TiAl3 [I4/mmm], Re on Ti's site by RPBE on r2SCAN geometries (remark: not checked against measurements) => solution energy (against bulk Re and bulk Ti) 0.58 eV